* La2TiRh4Ge3 [P-4m2]: r²SCAN interband ε2 (3 eV) 17, interband ε2 (5 eV) 8.2